Calculations on Heusler ScPt₂In with DFT-r2SCAN (remark: without LO-TO splitting) yield a highest zone-center phonon of 219 cm⁻¹.